Calculated properties

Q: What does HSE06+D3(BJ) give for the Cu(Pb) defect in Pb2BaC2O6F2 (R-3m) (1 out of 8) (remark: doubtful: it includes the strain energy of another functional's geometry)?
A: The energy of substitution is 2.65 eV.

Q: What does AM05 give for the Pt(Ag) defect in intermetallic CaAgBi (Cmc21) (1 out of 8) (remark: doubtful: it includes the strain energy of another functional's geometry)?
A: The energy of substitution is -0.40 eV.

Q: What does LDA give for the As(N) defect (site 2 of 3) in barium vanadium nitride Ba2VN3 (Cmce) (1 out of 12) (remark: doubtful: it includes the strain energy of another functional's geometry)?
A: The energy of substitution is 1.53 eV.

Q: What does MACE-MPA-0 (machine-learned potential) give for the Nb(Sc) defect in MgCu2-type Ni2Sc (1 out of 8)?
A: The energy of substitution is 1.11 eV.

Q: What does PET-OMAD-S (machine-learned potential) give for the Au(Pb) defect (site 2 of 2) in lead tin mercury selenide Pb3Sn2HgSe6 (P-1) (1 out of 9)?
A: The energy of substitution is 1.43 eV.

Task: estimate the r²SCAN result for the Pb(Al) defect (site 6 of 6) in Al6Ga2N7P (P3m1) (1 out of 18).
Answer: energy of substitution 5.24 eV

Q: What does PBEsol give for the W(Mg) defect in magnesium sesquicarbide (C2/m) (1 out of 16) (remark: doubtful)?
A: The energy of substitution is 2.77 eV.

Q: What does PBEsol give for the Au(Co) defect in cobalt gallium germanide CoGaGe (P4/nmm) (1 out of 8)?
A: The energy of substitution is 1.53 eV.

Task: estimate the r2SCAN+SOC result for the Ga(Hg) defect (site 1 of 2) in Zn4Hg2S5Se (P3m1) (1 out of 6) (remark: doubtful: it includes the strain energy of another functional's geometry).
Answer: energy of substitution -0.29 eV

Q: What does SCAN give for Lu substituting for Y in Y2IrPdC (P4/mmm) (1 in 12) (remark: doubtful: it includes the strain energy of another functional's geometry)?
A: The energy of substitution is 0.12 eV.

Task: estimate the r²SCAN result for the Cd(Cu) defect (site 5 of 5) in intermetallic AgCu7 (P2/m) (1 out of 28).
Answer: energy of substitution 0.24 eV

Q: What does r²SCAN give for the Zr(La) defect in lanthanum ruthenium palladium silicide LaRuPdSi2 (I-4m2) (1 out of 9)?
A: The energy of substitution is 0.80 eV.